Computed values

| crystal | symmetry | system | functional | remark | energy per atom referenced to the C2/m atomic arrangement [meV/atom] |
|---|---|---|---|---|---|
| triclinic CuAgN2C2O2 | P-1 | P-1-type order, 0% pairs of dissimilar atoms | MACE-MPA-0 (machine-learned potential) | doubtful: it includes the strain energy of another functional's geometry | 71.93 |
| triclinic Co9AgCu2 | P-1 | P-1-type order, 50% pairs of dissimilar atoms | MACE-MPA-0 (machine-learned potential) | - | 0.350 |
| SnTeS4 | P-1 | P-1 order with 50% unlike pairs | mBEEF | doubtful: it includes the strain energy of another functional's geometry | -4.462 |
| triclinic Li2SnI4 | P1 | P1-type order, 38% pairs of dissimilar atoms | HSE06 hybrid DFT | doubtful: it includes the strain energy of another functional's geometry | 3.856 |
| orthorhombic Sr2ZrPbO6 | Pmna | - | HSE06 hybrid DFT | - | 3.611 |
| triclinic Ba2OHI | P-1 | P-1-type order, 43% pairs of dissimilar atoms | PBEsol+D3(BJ) | doubtful: it includes the strain energy of another functional's geometry | 4.204 |
| triclinic RuTeCl | P1 | - | N12 | doubtful: it includes the strain energy of another functional's geometry | -1.120 |
| triclinic Hf3PtSe8 | P1 | Cm-ordered | HSE06+D3(BJ) | doubtful: it includes the strain energy of another functional's geometry | 0.107 |
| triclinic PbSnTe2 | P-1 | P-1-ordered | B1WC | doubtful: it includes the strain energy of another functional's geometry | 0.949 |
| triclinic Sc2GeSe4 | P1 | P1-type order, 50% pairs of dissimilar atoms | DFT (PBEsol) | - | -3.180 |
| monoclinic ZrSeTe | P21/m | - | PET-MAD-S 1.6 (machine-learned potential) | doubtful: it includes the strain energy of another functional's geometry | 2.314 |
| triclinic V2MoSe6 | P1 | P1-ordered | HSE06+D3(BJ) | doubtful: it includes the strain energy of another functional's geometry | 9.268 |
| monoclinic HfTiSe4 | C2/c | - | HSE06+D3(BJ) | doubtful: it includes the strain energy of another functional's geometry | -0.159 |
| triclinic HfZr2CrC4 | P1 | Cm-ordered | HSE06 hybrid DFT | doubtful: it includes the strain energy of another functional's geometry | 6.702 |
| triclinic PtSnSe3 | P-1 | P-1-ordered | MACE-MPA-0 (machine-learned potential) | doubtful: it includes the strain energy of another functional's geometry | 5.100 |
| monoclinic Pb3HgTe4 | C2/c | P1-type order, 42% pairs of dissimilar atoms | DFT (PBEsol) | - | -0.929 |